DFT results

Sc2Ti3N4 in P-3m1, +2% biaxial strain in the (0001) plane | optPBE-vdW | average DOS within approximately ±0.2 eV of the Fermi level 0.491 states/eV per atom | strain energy 11.96 meV atom⁻¹ | half-trace of the in-plane stress tensor (compression negative) 8.474 GPa
6H-SiC | hybrid DFT (HSE06) | bulk modulus 233 GPa [experiment: bulk modulus 222 GPa (6H, ceramic, representative of fully dense polycrystal)]